* rhombohedral O6 Ti3 V1 [R-3], species: O2: DFT (r2SCAN) energy released on O2 uptake 8.38 eV per molecule, O2 uptake by weight in the first reaction step 2.8 %
* hexagonal Al6 Be2 Ru3 Sc1 [P6/mmm], species: O2: DFT (r2SCAN) energy released on O2 uptake 11.89 eV per molecule, O2 uptake by weight in the first reaction step 3.4 %
* tetragonal Al2 Ba2 La8 O3 Sb2 [I4/mmm], species: O2: r²SCAN+rVV10 energy released on O2 uptake 12.34 eV per molecule, O2 uptake by weight in the first reaction step 0.8 %
* orthorhombic B1 N1 Ti3 [Pnma], species: O2: DFT (r2SCAN) energy released on O2 uptake 11.05 eV per molecule, O2 uptake by weight in the first reaction step 2.4 %
* orthorhombic Hf1 O6 Zr3 [Cmm2], species: O2: DFT (r2SCAN) energy released on O2 uptake 10.83 eV per molecule, O2 uptake by weight in the first reaction step 5.8 %
* orthorhombic B7 Si1 Ti4 [Pmmm], species: O2: DFT (r2SCAN) energy released on O2 uptake 9.01 eV per molecule, O2 uptake by weight in the first reaction step 5.4 %
* orthorhombic Al1 O1 Sn1 Ta1 Ti5 [Pmn2_1], species: O2: DFT (r2SCAN) energy released on O2 uptake 11.00 eV per molecule, O2 uptake by weight in the first reaction step 1.2 %
* orthorhombic Ni1 Pt1 V1 [Imm2], species: O2: DFT (r2SCAN) energy released on O2 uptake 7.77 eV per molecule, O2 uptake by weight in the first reaction step 2.6 %
* HfZrC2 [R-3m], species: O2: DFT (r2SCAN) energy released on O2 uptake 9.23 eV per molecule, O2 uptake by weight in the first reaction step 10.9 %
* rhombohedral La3 Os2 Ru6 Th1 [R-3m], species: O2: DFT (r2SCAN) energy released on O2 uptake 11.64 eV per molecule, O2 uptake by weight in the first reaction step 2.9 %
* monoclinic B36 Cd2 Hf6 Hg4 Sc15 [C2/m], species: O2: DFT (r2SCAN) energy released on O2 uptake 11.41 eV per molecule, O2 uptake by weight in the first reaction step 1.6 %
* tetragonal Ag11 Be1 Mg4 [I4/mmm], species: O2: DFT (r2SCAN) energy released on O2 uptake 11.91 eV per molecule, O2 uptake by weight in the first reaction step 1.2 %